Computed values

We ran r2SCAN+rVV10 on Sr3Au2Zn2P4 (space group No. 164) and found that its density is 6.30 g/cm³, its energy above competing phases is 22 meV/atom, its cohesive energy is 3.75 eV/atom and its states at Fermi level is 0.06 per eV per atom.
When CsCuCd3S4 (space group No. 156) is calculated with r2SCAN+rVV10, the density is 4.95 g/cm³ and the cohesive energy is 3.14 eV/atom.
We ran r2SCAN on Ca(SCN)2 (calcium thiocyanate) (space group No. 14) and found that its density is 1.87 g/cm³, its energy above competing phases is 222 meV/atom and its cohesive energy is 5.17 eV/atom.
We ran r2SCAN+rVV10 on Cs3PdClF4 (space group No. 63) and found that its density is 4.17 g/cm³, its energy above competing phases is 30 meV/atom and its cohesive energy is 3.66 eV/atom.
We ran r2SCAN+rVV10 on SbIO6 (space group Pn-3) and found that its density is 5.92 g/cm³, its energy above competing phases is 75 meV/atom and its cohesive energy is 3.38 eV/atom.
We ran r2SCAN on Li2In3 (space group No. 164) and found that its density is 5.60 g/cm³, its cohesive energy is 2.30 eV/atom and its states at Fermi level is 0.356 per eV per atom.
When Na3LuO2F2 (space group No. 166) is calculated with r2SCAN, the density is 5.15 g/cm³, the energy above competing phases is 2 meV/atom and the cohesive energy is 4.88 eV/atom.
We ran r2SCAN on LuSn3 (space group No. 221) and found that its density is 8.74 g/cm³, its energy above competing phases is 113 meV/atom, its cohesive energy is 3.79 eV/atom and its states at Fermi level is 0.55 per eV per atom.
When Ta2WRu (space group No. 225) is calculated with r2SCAN, the density is 16.56 g/cm³, the energy above competing phases is -17 meV/atom, the cohesive energy is 7.87 eV/atom and the states at Fermi level is 0.25 per eV per atom.
When RbCd2Sb2 (space group P-3m1) is calculated with r2SCAN+rVV10, the density is 5.50 g/cm³, the energy above competing phases is 66 meV/atom, the cohesive energy is 2.10 eV/atom and the states at Fermi level is 0.51 per eV per atom.
We ran r2SCAN on zircon terbium vanadate and found that its density is 5.65 g/cm³ and its energy above competing phases is -210 meV/atom.
We ran r2SCAN on Re3IrSi4 (space group R3) and found that its density is 13.22 g/cm³, its energy above competing phases is 68 meV/atom, its cohesive energy is 6.43 eV/atom and its states at Fermi level is 0.43 per eV per atom.
When Ti3Fe4Os2Si3 (space group I4/mmm) is calculated with r2SCAN, the density is 9.53 g/cm³, the energy above competing phases is 40 meV/atom and the cohesive energy is 5.80 eV/atom.
We ran PBEsol on PdAg2Cd (space group No. 139) and found that its density is 10.88 g/cm³ and its states at Fermi level is 0.30 per eV per atom.
We ran r2SCAN+rVV10 on Zr4P3Te2 (space group No. 164) and found that its density is 5.96 g/cm³, its energy above competing phases is 20 meV/atom, its cohesive energy is 5.79 eV/atom and its states at Fermi level is 0.41 per eV per atom.
As measured, ZrCl4 (monoclinic, P2/c) has a density of 2.803 g/cm³ (288 K). When ZrCl4 (zirconium tetrachloride) (space group No. 74) is calculated with r2SCAN+D4, the density is 2.81 g/cm³ and the energy above competing phases is 77 meV/atom.
Experimentally, SiSe2 (Ibam) has a density of 3.65 g/cm³. Experimentally, SiSe2 (phase not stated) has a cohesive energy of 3.61 eV per atom (heats of formation). We ran r2SCAN+rVV10 on SiSe2 (space group I-42d) and found that its density is 4.03 g/cm³, its energy above competing phases is -500 meV/atom and its cohesive energy is 3.91 eV/atom.
We ran r2SCAN+rVV10 on CsKTeO3 (space group P-3m1) and found that its density is 4.40 g/cm³, its energy above competing phases is -6 meV/atom and its cohesive energy is 3.81 eV/atom.
We ran r2SCAN on ZrGe (zirconium monogermanide) (space group No. 63) and found that its density is 6.85 g/cm³, its energy above competing phases is 45 meV/atom, its cohesive energy is 5.61 eV/atom and its states at Fermi level is 0.35 per eV per atom.
We ran PBEsol on Cs2TlIrCl6 (space group No. 225) and found that its density is 4.93 g/cm³.
We ran r2SCAN+rVV10 on cubic rubidium magnesium fluoride and found that its density is 4.20 g/cm³, its energy above competing phases is -21 meV/atom and its cohesive energy is 4.66 eV/atom.
We ran r2SCAN+rVV10 on AgHgScI6 (space group P312) and found that its density is 5.79 g/cm³, its energy above competing phases is 30 meV/atom and its cohesive energy is 2.65 eV/atom.
We ran r2SCAN on Ba2MgTeO6 (space group No. 225) and found that its density is 6.44 g/cm³, its energy above competing phases is -77 meV/atom and its cohesive energy is 5.03 eV/atom.
When As3P (space group No. 160) is calculated with PBEsol, the density is 5.43 g/cm³ and the states at Fermi level is 0.09 per eV per atom.
We ran r2SCAN on Na2TiMo3O12 (space group No. 146) and found that its density is 4.26 g/cm³, its energy above competing phases is 61 meV/atom and its cohesive energy is 5.51 eV/atom.
As measured, TlInSe2 (tetragonal, I4/mcm) has a density of 7.18 g/cm³ (single crystal, 293 K). We ran r2SCAN+rVV10 on TlInSe2 (thallium indium diselenide) (space group No. 10) and found that its density is 7.46 g/cm³ and its cohesive energy is 3.23 eV/atom.
We ran r2SCAN on Al2BP2O8(PO4) (space group No. 82) and found that its density is 2.46 g/cm³, its energy above competing phases is 33 meV/atom and its cohesive energy is 5.90 eV/atom.
We ran r2SCAN+rVV10 on Sc3SnC (space group Pm-3m) and found that its density is 4.80 g/cm³, its energy above competing phases is -126 meV/atom, its cohesive energy is 5.69 eV/atom and its states at Fermi level is 0.50 per eV per atom.
When Ba2HgAs2 (space group Pmm2) is calculated with r2SCAN+rVV10, the density is 6.45 g/cm³, the energy above competing phases is 67 meV/atom and the cohesive energy is 3.29 eV/atom.
When Mn2AuZn (space group No. 225) is calculated with r2SCAN, the density is 9.99 g/cm³, the energy above competing phases is 69 meV/atom, the cohesive energy is 3.04 eV/atom and the states at Fermi level is 0.52 per eV per atom.
When ScS (Fm-3m) is measured, the density is 3.59 g/cm³ (pycnometry). When rock-salt ScS (space group Fm-3m) is calculated with r2SCAN+rVV10, the density is 3.65 g/cm³, the cohesive energy is 5.80 eV/atom and the states at Fermi level is 0.503 per eV per atom.
We ran r2SCAN on MoAg4Zn5 (space group No. 123) and found that its density is 9.27 g/cm³, its energy above competing phases is 68 meV/atom, its cohesive energy is 2.43 eV/atom and its states at Fermi level is 0.27 per eV per atom.